Calculated properties

Magnéli phase Ti$_{4}$O$_{7}$ by r2SCAN meta-GGA => density 4.34 g/cm³, energy above competing phases -3 meV/atom, cohesive energy 6.78 eV/atom, states at Fermi level 0.25 per eV per atom [observed: density 4.32 g/cm³ (room-temperature triclinic, 298 K, X-ray density), cohesive energy 6.5843 eV per atom (triclinic, 0 K)]
AsSe$_{2}$ (#4) by AMSET without the carriers' screening of phonons (r²SCAN's bands fitted to HSE06's, with spin-orbit coupling) => share of polar phonons in the pure crystal's scattering of holes at 600 K 91 %, ratio of the best axis's peak power factor with holes at 600 K by AMSET to the worst axis's at that doping 1.6, peak power factor with holes at 600 K by AMSET along the best axis 10.9 μW/(cm K²), conductivity with 10¹⁹ holes per cm³ at 600 K by AMSET 10 S/cm, mobility with 10¹⁹ holes per cm³ at 600 K by AMSET 6 cm²/(V s)
Zn$_{3}$BeS$_{4}$ (zinc beryllium sulfide) (#160) by r2SCAN meta-GGA => shear modulus 40 GPa, Young's modulus 102 GPa
MnTi3Se6 (R-3) by r2SCAN meta-GGA => shear modulus 37 GPa, Young's modulus 89 GPa
Tl$_{2}$Mn$_{2}$O$_{7}$ (thallium manganese oxide) (#227) by r2SCAN meta-GGA (remark: the magnetic order is undecided) => magnetic moment 0.55 μB/atom [observed: saturation moment per atom 0.498 μB (pyrochlore)]
Cs$_{2}$KCrCl$_{6}$ (cesium potassium chromium chloride) (#225) by HSE06 hybrid DFT => volume 31.1 Å³/atom
Cd$_{4}$MnTe$_{5}$ (cadmium manganese telluride) (#82) by Boltzmann equation in r²SCAN (remark: without scattering by spins) => ratio of the best direction's lattice thermal conductivity to the worst's at 300 K by the Boltzmann equation in r2SCAN 1.06, lattice thermal conductivity in its worst direction at 300 K by the Boltzmann equation in r2SCAN 4.73 W/(m K), mean lattice thermal conductivity in r2SCAN at 300 K 4.94 W/(m K)
K$_{2}$TeO$_{3}$ (#147) by r²SCANh => computed least direct gap 4.89 eV, computed band gap with spin-orbit coupling 4.66 eV, density 3.51 g/cm³, energy above competing phases -103 meV/atom